Simulation summary

Calculations on Ru substituting for Rh in CrRh3 [Pm-3m] (1 in 24) with PBEsol (remark: doubtful) yield a total spin moment per cell of 9.348 Bohr magnetons.

Calculations on Cr on the Ge site in CaGeO3 perovskite [Pnma] (sublattice concentration 1/8) with r²SCAN yield a total spin moment per cell of 2 Bohr magnetons and a maximum site-projected spin moment of 1.770 Bohr magnetons.

With BLYP+U, we obtain for Br on the Cl site in UNaCs2Cl6 [Fm-3m] (sublattice concentration 1/18) a total spin moment per cell of 9 Bohr magnetons and a maximum site-projected spin moment of 2.983 Bohr magnetons.

Calculations on a neutral Co-site vacancy (site 3 of 4) in Co8WTa3 [P3m1] (calculated in a cell of 36 atoms) with HSE06 (remark: doubtful) yield a total spin moment per cell of 45.51 Bohr magnetons.

Calculations on As on the O site (2-fold site) in wolframite-type VInO4 (sublattice concentration 1/16) with WC yield a total spin moment per cell of 1 Bohr magnetons and a maximum site-projected spin moment of 0.844 Bohr magnetons.

Calculations on Ni substituting for Zr in ZrO2 [P42/nmc] (1 in 8) with PBEsol (remark: doubtful) yield a total spin moment per cell of 4 Bohr magnetons and a maximum site-projected spin moment of 1.981 Bohr magnetons.

With r²SCAN, we obtain for neutral antisite La on the Tl sublattice (site 1 of 2) in Tl2LaRbI6 [R3] (calculated in a cell of 30 atoms) a total spin moment per cell of 2 Bohr magnetons and a maximum site-projected spin moment of 0.475 Bohr magnetons.

Calculations on a neutral native Tl interstitial in TlK2AsCl6 [R3] (calculated in a cell of 30 atoms) with vdW-DF2 yield a total spin moment per cell of 1 Bohr magnetons and a maximum site-projected spin moment of 0.353 Bohr magnetons.

Calculations on P substituting for O (site 1 of 4) in SrGa4O7 [C2/c] (1 in 14) with WC (remark: doubtful) yield a total spin moment per cell of 0.500 Bohr magnetons and a maximum site-projected spin moment of 0.296 Bohr magnetons.

With PBEsol+U, we obtain for H on the O site (1-fold site) in shcherbinaite (V2O5) (5% H substitution) a total spin moment per cell of 1 Bohr magnetons and a maximum site-projected spin moment of 0.694 Bohr magnetons.

Calculations on Nb on the Cu site in triclinic WCuO4 (sublattice concentration 1/4) with HSE06 (remark: not the ground state) yield a total spin moment per cell of 0.000 Bohr magnetons and a maximum site-projected spin moment of 0.000 Bohr magnetons.

Calculations on a neutral Ba-site vacancy in Ba3Fe3Si2TaO14 [P321] (calculated in a cell of 46 atoms) with BEEF-vdW (remark: not the ground state) yield a total spin moment per cell of 28 Bohr magnetons and a maximum site-projected spin moment of 3.901 Bohr magnetons.

With PBEsol, we obtain for Sn substituting for Bi (site 2 of 2) in SrBi2ZrO6 [R3] (1 in 8) a total spin moment per cell of 1 Bohr magnetons and a maximum site-projected spin moment of 0.186 Bohr magnetons.

With MS0, we obtain for a neutral Sr-site vacancy in a sheet of SrO4Cl2 (calculated in a cell of 28 atoms) a total spin moment per cell of 2 Bohr magnetons and a maximum site-projected spin moment of 0.085 Bohr magnetons.

With TASK, we obtain for neutral antisite Cd on the In sublattice (6-fold site) in In2Cd3GeO8 [Cm] (calculated in a cell of 28 atoms) a total spin moment per cell of 1 Bohr magnetons and a maximum site-projected spin moment of 0.161 Bohr magnetons.

With r²SCAN, we obtain for P on the S site (site 2 of 3) in SnAgLa3S7 [P6_3] (sublattice concentration 1/14) a total spin moment per cell of 1 Bohr magnetons and a maximum site-projected spin moment of 0.445 Bohr magnetons.